Calculated properties

According to rev-vdW-DF2, a layer of atomic H on the Si/Ti-terminated C54-TiSi2(131) surface (axes a < b < c, 9.5 H atoms/nm²) (remark: this method missed its lab check on pure metals) has an average adsorption energy per hydrogen atom relative to ½ H₂(g), exothermic adsorption negative of -0.21 eV. According to RPBE on rescaled rev-vdW-DF2 geometries, a layer of atomic H on the Si-terminated hexagonal MoSi2(10-11) surface (H coverage of 9.8 atoms/nm²) (remark: the same calculation in rev-vdW-DF2 missed its lab check on pure metals) has an average adsorption energy per hydrogen atom relative to ½ H₂(g), exothermic adsorption negative of -0.16 eV.